Simulation summary

alpha-Al2O3 in R-3c, C–vacancy defect pair (C_Al–V_Al), in its lowest form at each charge
functional: DD-r2SCAN
remark: the spin is unsure; the supercell may bias an open shell's anisotropy; not checked against measurements
lowest principal value of the elastic dipole (positive if it expands the crystal) (charge 0): 0.8 eV
middle principal value of the elastic dipole (positive if it expands the crystal) (charge 0): 4.2 eV
highest principal value of the elastic dipole (positive if it expands the crystal) (charge 0): 19.1 eV

baddeleyite (ZrO2), Ga–Ta defect pair (Ga_Zr–Ta_Zr), in its lowest form at each charge
functional: r2SCAN meta-GGA
remark: the supercell may bias an open shell's anisotropy; not checked against measurements
lowest principal value of the elastic dipole (positive if it expands the crystal) (charge -1, Fermi level at the valence band top): -18.1 eV
middle principal value of the elastic dipole (positive if it expands the crystal) (charge -1, Fermi level at the valence band top): -2.8 eV
highest principal value of the elastic dipole (positive if it expands the crystal) (charge -1, Fermi level at the valence band top): -1.6 eV

alpha-quartz SiO2 in P3221, Au on Si's site, in its lowest form at each charge
functional: HSEsol
remark: the supercell may bias an open shell's anisotropy; not checked against measurements
lowest principal value of the elastic dipole (positive if it expands the crystal) (charge +1, Fermi level at the valence band top): -2.8 eV
middle principal value of the elastic dipole (positive if it expands the crystal) (charge +1, Fermi level at the valence band top): 3.0 eV
highest principal value of the elastic dipole (positive if it expands the crystal) (charge +1, Fermi level at the valence band top): 12.1 eV

wurtzite ZnO in P63mc, Ga–Na defect pair (Ga_Zn–Na_Zn), in its lowest form at each charge
functional: r2SCAN meta-GGA
remark: not checked against measurements
lowest principal value of the elastic dipole (positive if it expands the crystal) (charge 0): 3.1 eV
middle principal value of the elastic dipole (positive if it expands the crystal) (charge 0): 4.2 eV
highest principal value of the elastic dipole (positive if it expands the crystal) (charge 0): 5.1 eV

HfZrO4 in Pc, N–Sc defect pair (N_O–Sc_Hf), an ordered alloy, in its lowest form at each charge
functional: HSE06 hybrid DFT
remark: not checked against measurements
lowest principal value of the elastic dipole (positive if it expands the crystal) (charge 0): -1.6 eV
middle principal value of the elastic dipole (positive if it expands the crystal) (charge 0): 9.2 eV
highest principal value of the elastic dipole (positive if it expands the crystal) (charge 0): 10.7 eV

monoclinic HfO2 in P21/c, C–S defect pair (C_O–S_O), in its lowest form at each charge
functional: DD-r2SCAN
remark: the supercell may bias an open shell's anisotropy; not checked against measurements
lowest principal value of the elastic dipole (positive if it expands the crystal) (charge +1, Fermi level at the valence band top): 1.4 eV
middle principal value of the elastic dipole (positive if it expands the crystal) (charge +1, Fermi level at the valence band top): 11.4 eV
highest principal value of the elastic dipole (positive if it expands the crystal) (charge +1, Fermi level at the valence band top): 17.0 eV

zinc-blende GaAs, Ir interstitial, in its lowest form at each charge
functional: r2SCAN meta-GGA
lowest principal value of the elastic dipole (positive if it expands the crystal) (charge 0): 5.5 eV
middle principal value of the elastic dipole (positive if it expands the crystal) (charge 0): 7.3 eV
highest principal value of the elastic dipole (positive if it expands the crystal) (charge 0): 12.4 eV

ZrSiO4 in I41/amd, P on Si's site next to a vacancy of Si, in its lowest form at each charge
functional: HSE06 hybrid DFT
remark: the supercell may bias an open shell's anisotropy; not checked against measurements
lowest principal value of the elastic dipole (positive if it expands the crystal) (charge 0): 2.5 eV
middle principal value of the elastic dipole (positive if it expands the crystal) (charge 0): 4.1 eV
highest principal value of the elastic dipole (positive if it expands the crystal) (charge 0): 13.2 eV

diamond-cubic Ge, In–N defect pair (In_Ge–N_Ge), in its lowest form at each charge
functional: r2SCAN meta-GGA
lowest principal value of the elastic dipole (positive if it expands the crystal) (charge 0): -7.2 eV
middle principal value of the elastic dipole (positive if it expands the crystal) (charge 0): -7.2 eV
highest principal value of the elastic dipole (positive if it expands the crystal) (charge 0): -6.0 eV

4H-SiC, Sc substitutional on Si complexed with a vanadium substitutional on Si, in its lowest form at each charge
functional: DD-r2SCAN
remark: not checked against measurements
lowest principal value of the elastic dipole (positive if it expands the crystal) (charge 0): 10.5 eV
middle principal value of the elastic dipole (positive if it expands the crystal) (charge 0): 19.2 eV
highest principal value of the elastic dipole (positive if it expands the crystal) (charge 0): 20.9 eV

bromellite (BeO), Cr interstitial, in the lowest form on its migration path
functional: GGA-PBEsol
remark: a rival form or path lies close; the supercell may bias an open shell's anisotropy; not checked against measurements
lowest principal value of the elastic dipole (positive if it expands the crystal) (charge +3, Fermi level at the valence band top): 17.2 eV
middle principal value of the elastic dipole (positive if it expands the crystal) (charge +3, Fermi level at the valence band top): 17.2 eV
highest principal value of the elastic dipole (positive if it expands the crystal) (charge +3, Fermi level at the valence band top): 42.2 eV

wurtzite GaN in P63mc, Li on Ga's site next to Si on Ga's site, in its lowest form at each charge
functional: r2SCAN meta-GGA
remark: not checked against measurements
lowest principal value of the elastic dipole (positive if it expands the crystal) (charge -1, Fermi level at the valence band top): -7.1 eV
middle principal value of the elastic dipole (positive if it expands the crystal) (charge -1, Fermi level at the valence band top): -6.6 eV
highest principal value of the elastic dipole (positive if it expands the crystal) (charge -1, Fermi level at the valence band top): -3.7 eV

HfSiO4 in I41/amd, Pd interstitial, in the lowest form on its migration path
functional: GGA-PBEsol
remark: not checked against measurements
lowest principal value of the elastic dipole (positive if it expands the crystal) (charge +2, Fermi level at the valence band top): 8.3 eV
middle principal value of the elastic dipole (positive if it expands the crystal) (charge +2, Fermi level at the valence band top): 15.9 eV
highest principal value of the elastic dipole (positive if it expands the crystal) (charge +2, Fermi level at the valence band top): 20.6 eV

Si2N2O in Cmc21, N on O's site next to O on N's site, in its lowest form at each charge
functional: HSE06 hybrid DFT
remark: the supercell may bias an open shell's anisotropy; not checked against measurements
lowest principal value of the elastic dipole (positive if it expands the crystal) (charge +1, Fermi level at the valence band top): -4.0 eV
middle principal value of the elastic dipole (positive if it expands the crystal) (charge +1, Fermi level at the valence band top): -1.8 eV
highest principal value of the elastic dipole (positive if it expands the crystal) (charge +1, Fermi level at the valence band top): 1.8 eV

rhombohedral perovskite LaAlO3, Mg–Sr defect pair (Mg_Al–Sr_La), in its lowest form at each charge
functional: r2SCAN meta-GGA
remark: rough, as the host's stress is far from linear; the pair may not be bound; not checked against measurements
lowest principal value of the elastic dipole (positive if it expands the crystal) (charge -2, Fermi level at the valence band top): 8.8 eV
middle principal value of the elastic dipole (positive if it expands the crystal) (charge -2, Fermi level at the valence band top): 10.0 eV
highest principal value of the elastic dipole (positive if it expands the crystal) (charge -2, Fermi level at the valence band top): 10.8 eV

hexagonal La2O3 in P-3m1, Y on La's site next to Zr on La's site, in its lowest form at each charge
functional: HSE06 hybrid DFT
remark: not checked against measurements
lowest principal value of the elastic dipole (positive if it expands the crystal) (charge -1, Fermi level at the valence band top): -10.4 eV
middle principal value of the elastic dipole (positive if it expands the crystal) (charge -1, Fermi level at the valence band top): -3.1 eV
highest principal value of the elastic dipole (positive if it expands the crystal) (charge -1, Fermi level at the valence band top): -1.6 eV